Simulation summary

compound & space group & case & method & c$_{33}$ [GPa] & c$_{44}$ [GPa] & Poisson's ratio (Voigt–Reuss–Hill average) & longitudinal sound velocity v$_{l}$ (polycrystalline) [km/s] & aggregate shear-wave velocity V$_{S}$ [km/s] & θ$_{D}$^el [K] \\
\hline
Zr-Ru-Ni-Bi compound Zr$_{2}$RuNiBi$_{2}$ & I$\bar{4}$2d, tetragonal & - & LC-ωPBE & 278.0 & 77.70 & 0.278 & 5.062 & 2.808 & 342.3 \\
Al$_{4}$BP$_{5}$ & I$\bar{4}$m2, tetragonal & fixed Ga$_{4}$BP$_{5}$ cell & r2SCAN & 181.0 & 72.96 & 0.263 & 8.626 & 4.895 & 614.0 \\